Calculated properties

CaFe2Al2B (space group P4/mmm) by DFT (r2SCAN) => unscreened free-carrier plasma energy ħω_p 2.81 eV, energy of the lowest-lying plasmon 15.47 eV, solar absorptivity of the opaque material 51 %, visible light transmission (VLT) through a 10 nm film 34 %, average interband ε₂ between 800 and 2500 nm 26